Computed values

MgS [P6_3mc, No. 186] | PBEsol | lowest ω_opt(Γ) (< 0 if imaginary): 42.95 1/cm | orientationally averaged electronic relative permittivity εr,∞: 4.118 | static refractive index n(0) averaged over directions: 2.029 | extraordinary minus ordinary refractive index: 0.009; vs experimental value: MgS (B1, Fm-3m): refractive index 2.271 (at 589 nm); MgS (rock-salt, Fm-3m): electronic permittivity 5.11
beta-SiC, +2% biaxial strain in the (111) plane, other dimensions held | PBEsol | lowest ω_opt(Γ) (< 0 if imaginary): 746.0 1/cm | orientationally averaged electronic relative permittivity εr,∞: 7.164 | static refractive index n(0) averaged over directions: 2.676 | extraordinary minus ordinary refractive index: -0.030; vs experimental value: unstrained SiC (3C, F-43m): electronic permittivity 6.52 (300 K); unstrained SiC (moissanite, P63mc): size of the birefringence 0.043 (synthetic); unstrained SiC (β, F-43m): refractive index 2.647 (at 589 nm)
Ti4MoRh3 [P4/mmm] | PET-OMat-S (machine-learned potential) | lowest ω_opt(Γ) (< 0 if imaginary): 66.50 1/cm
Hg3Se2Te [P31m] | Stillinger-Weber (force field) | lowest ω_opt(Γ) (< 0 if imaginary): 42.48 1/cm